Computed values

According to r2SCAN+U linear response, vanadium dioxide in Pca21, #29 (transition: Curie) has a spin-wave stiffness D from linear response of 354 meV Å².